{"compound": "Ta3TiW2C3", "space_group": "P3m1", "method": "r2SCAN", "volume [Å³ per atom]": 13}